Simulation summary

According to r²SCAN, AgAu2Zn (No. 123) has a density of states within about 0.2 eV of the Fermi level of 0.253 states/eV per atom, a mean Fermi velocity of 12.06 10⁵ m/s, a Drude plasma energy (mean over directions) of 8.616 eV, a Drude plasma energy (in the basal plane) of 8.955 eV, a Drude plasma energy (along c) of 7.893 eV and a resistivity times mean free path, ρλ (mean over directions) of 9.066 10⁻¹⁶ Ω m².